First-principles data

YFe3 (R-3m) | GGA-PBEsol | V/N 14.2 Å3/atom